DFT results

With r²SCAN+rVV10 with HSE06 band edges, we obtain for rhombohedral Ga2O3 (0001) contacted by PdSi (101) (remark: this method failed a lab check: a barrier's change between two metals on one substrate) a Schottky barrier height for electrons of 1.84 eV and a Schottky barrier height for holes of 2.80 eV.
Calculations on the RbLaO2 (0001)/AgAlTe2 (103) interface with r²SCAN+rVV10 with HSE06 band edges yield a VBO (RbLaO2 relative to AgAlTe2) of 0.674 eV and a CBO (RbLaO2 relative to AgAlTe2) of 3.46 eV.
With r²SCAN+rVV10, we obtain for Co2AlSi2 (0001) grown on InGaO3 (0001) a shortest film–substrate distance of 1.66 Å and an interfacial dipole of 0.262 eV.
With r²SCAN+rVV10, we obtain for MnTiO3 (01-12) grown on Ca2SnO4 (010) a work of separation of 1.62 J m⁻², a shortest film–substrate distance of 1.86 Å and an interfacial dipole of 1.37 eV.
Calculations on TiAl3 (112) grown on KTbS2 (10-14) with r²SCAN+rVV10 yield a shortest film–substrate distance of 2.50 Å and an interfacial dipole of 1.29 eV.
With r²SCAN+rVV10 with HSE06 band edges, we obtain for MoSe2 (0001) contacted by Ti3InN (111) (remark: this method failed a lab check: a barrier's change between two metals on one substrate) a Schottky barrier height for electrons of 0.589 eV and a Schottky barrier height for holes of 0.812 eV.
Calculations on Cmcm Y3Ge4(001) on F-43m GaN(110) with r²SCAN+rVV10 with HSE06 band edges (remark: this method failed a lab check: a barrier's change between two metals on one substrate) yield a Schottky barrier height for electrons of 1.11 eV and a Schottky barrier height for holes of 1.89 eV.
With r²SCAN, we obtain for LaRh2As2 (P4/nmm) (remark: the magnetic order is undecided) a maximum atomic magnetic moment μ_max of 0.35 μ_B, a spontaneous magnetization of 0.00 T, a spin polarization ratio at the Fermi energy (absolute value) of 0.00 % and an energy change from FM to the most stable non-FM ordering of -1 meV per magnetic atom.
Calculations on Au (110) grown on Bi2Se3 (0001) with r²SCAN+rVV10 yield a shortest film–substrate distance of 2.60 Å and an interfacial dipole of 0.390 eV.
With r²SCAN+rVV10 with HSE06 band edges, we obtain for the MgO (100)/NaScO2 (10-14) interface a VBO (MgO relative to NaScO2) of -0.0308 eV and a CBO (MgO relative to NaScO2) of 0.875 eV.
Calculations on the Zr2N2S (0001)/hexagonal MoTe2 (0001) interface with r²SCAN+rVV10 with HSE06 band edges yield a VBO (Zr2N2S relative to MoTe2) of -0.0129 eV and a CBO (Zr2N2S relative to MoTe2) of 0.210 eV.
Calculations on Cu2ZnGeSe4 (101) grown on CuGaSe2 (101) with r²SCAN+rVV10 yield a work of separation of 1.35 J m⁻², a shortest film–substrate distance of 2.38 Å and an interfacial dipole of 0.400 eV.
Calculations on Fm-3m Co2MnSn(110) on Fd-3m C(110) with r²SCAN+rVV10 yield a shortest film–substrate distance of 1.88 Å.
Calculations on Sr3SnO (100) grown on GeAsSe (001) with r²SCAN+rVV10 yield a shortest film–substrate distance of 2.96 Å and an interfacial dipole of -1.89 eV.
With r²SCAN+rVV10, we obtain for Hf (0001) grown on HgCdTe2 (001) [zincblende (100)] a shortest film–substrate distance of 2.76 Å and an interfacial dipole of 0.419 eV.
With r²SCAN+rVV10 with HSE06 band edges, we obtain for the InSbS3 (001)/TiO2 (100) [P4_2/mnm] interface a VBO (InSbS3 relative to TiO2) of 1.52 eV and a CBO (InSbS3 relative to TiO2) of 0.294 eV.